First-principles data

We ran CHGNet 0.3.0 (machine-learned potential) on Ba2TiZrO6 (P4/mmm, #123) (under 3 GPa pressure) and found that its volume is 14.0 Å³ per atom.